Computed values

* pristine RuAl(110), surface Ru atom (bonded to H, 6 Al and 4 Ru, and to C and In of the adsorbate; 0.2 Å above the adsorbate-free surface's top heavy atom; one of 2 alike) beside intact adsorbed InMe3, coverage 1.00 × 10¹⁴ cm⁻²: r2SCAN+rVV10 (remark: at best metastable, as a reacted form is lower) ruthenium–hydrogen bond length 2.06 Å, Ru-Al bond length (min) 2.56 Å, longest Ru-Al bond distance 2.73 Å, lower end of the Ru–Ru bond-length range 3.03 Å, longest Ru–Ru bond length 3.16 Å, bond length between surface Ru and adsorbate C 2.46 Å
* bare Ru(0001), surface Ru atom (bonded to H and 9 Ru, and to C of the adsorbate; level with the adsorbate-free surface's top heavy atom) beside the adsorbed product of the step AlMe3 → AlMe2* + Me*, coverage 0.99 per nm²: r2SCAN+rVV10 (remark: the product may have lower forms) ruthenium–hydrogen bond length 1.89 Å, lower end of the Ru–Ru bond-length range 2.59 Å, longest Ru–Ru bond length 2.74 Å, bond length between surface Ru and adsorbate C 2.36 Å